Br6 Pu2 Rb1 (space group P-31m) by r2SCAN+rVV10 shifted to the HSE06 gap -> refractive index at long wavelengths 2.35, electronic permittivity 5.54, refractive index at 589 nm 1.88, birefringence at long wavelengths 1.294, birefringence at 589 nm 0.221, onset of direct absorption at 1 per μm 0.65 eV
Zr2Ni2Zn3 (space group C2/m) by DFT (r2SCAN) -> colour CIELAB (L*) 79, colour CIELAB (a*) 1, colour CIELAB (b*) 6, colour CIELAB (C*) 6
Pd3 Rh2 V3 (space group Immm) by DFT (r2SCAN) -> states at the Fermi level 0.77 per eV per atom
Y5Ni (space group C2/m) by DFT (r2SCAN) -> plasma frequency 1.91 eV, rms Fermi velocity 2.29 ×10⁵ m/s, resistivity times mean free path 32.8 ×10⁻¹⁶ Ω m², lowest plasma frequency 1.35 eV, highest plasma frequency 2.60 eV, resistivity times mean free path along best axis 18.4 ×10⁻¹⁶ Ω m²
Ga2 Mg1 Se2 Te2 (space group P1) by r2SCAN+rVV10 -> elastic constant (C24) -6.8 GPa, elastic constant (C25) 2.0 GPa, elastic constant (C26) 1.2 GPa, elastic constant (C34) -5.7 GPa, elastic constant (C35) 0.0 GPa, elastic constant (C36) -0.3 GPa
C11H15FN2O5 (space group C2) by r2SCAN+rVV10 -> energy of formation -0.43 eV per atom
Ce1 P2 Y1 (space group R-3m) by DFT (r2SCAN) -> states at the Fermi level 0.78 per eV per atom
Ba1 H7 Ta1 (space group P2_1) by DFT (r2SCAN) -> mean Bader basin volume (Ba) 26.6 Å³, mean Bader basin volume (Ta) 11.3 Å³, mean Bader basin volume (H) 8.4 Å³